Computed values

| Compound | Symmetry | System | Functional | Density of states within about 0.4 eV of the Fermi energy [states/eV per atom] | DOS spin polarization near EF [%] | net spin magnetization integrated over the cell [Bohr magnetons] | Largest single-site spin moment (m_max) [Bohr magnetons] |
|---|---|---|---|---|---|---|---|
| Ni9Sn2Sb (nickel tin antimonide) | P4/mmm | substitutional Fe on the Ni site (Fe_{Ni}) (site 4 of 4), 1/36 substitution | r2SCAN+rVV10 | 0.624 | -3.91 | 2.177 | 2.786 |